Computed values

Task: estimate the LAK on r²SCAN geometries result for an O atom (bonded to 2 In and 1 Ga; 3.03 Å from the defect) at an O vacancy (charge 0; the missing O was bonded to 1 In and 2 Ga; nearest metals Ga at 1.5 Å, Ga at 1.7 Å, In at 2.4 Å, In at 3.2 Å and Ga at 3.6 Å) in amorphous InGaZnO4 (cooled at 3 K/ps) (remark: such values missed their lab check; a learned potential made the glass).
Answer: quadrupole coupling C_Q of ¹⁷O 4.27 MHz